Calculated properties

When orthorhombic ZnRbKSe$_2$ in No. 46 is calculated with GGA-PBEsol, the static dielectric constant is 8.8.
We ran r2SCAN+D3(BJ)-ATM on tetragonal AgLaOSe in No. 129 (uniaxial strain ε = -2% along [001]) and found that its static dielectric constant is 20.2.
We ran GGA-PBEsol on rhombohedral AlBP$_2$ in No. 160 and found that its static dielectric constant is 11.0.
We ran r²SCAN on trigonal Sc$_2$LuLi$_3$Te$_6$ in No. 162 and found that its static dielectric constant is 20.1.